Within r²SCAN+U, AgCr(PO4)2 in P-1 is found to have an occupation n_2p per O atom of 4.9 and an occupied O 2p band centre relative to EF of -3.49 eV.

NaHg6F12 in R-3 was studied in DFT (r2SCAN), where its Na–F nearest-neighbor distance equals 2.28 angstrom and its Hg–F nearest-neighbor distance equals 2.30 angstrom.

Within DFT (r2SCAN), TiAu3Al2 in P63/mmc is found to have a Drude plasma energy ħΩ_p of 2.60 eV, an rms Fermi velocity ⟨v_F²⟩^(1/2) of 3.04 ×10⁵ m/s, a ρ0λ product of 24.6 ×10⁻¹⁶ Ω m², a smallest principal plasma frequency of 2.25 eV, a ħω_p (max) of 2.75 eV and an electrical resistivity times electron mean free path (ρ·λ) for transport along the best axis of 22.8 ×10⁻¹⁶ Ω m².

Within r²SCAN+U, Ba2La2Cu2Ti2O11 in P4/mmm is found to have a volume per atom of 12.9 Å³/atom.